Calculated properties

Compound	Space group	Case	Method	Remark	Result
W₂MoSe₆	P6̄m2, #187	+1.5% (0001) biaxial strain	GFN1-xTB (tight binding)	doubtful: it relaxed to a cell whose proportions differ from the given one's by over 8%	mean electron mass 0.96 m_e
C₂F₄	P2₁/c, #14	pressurized to 6 GPa	DD-PBE0	-	calculated band gap 9.67 eV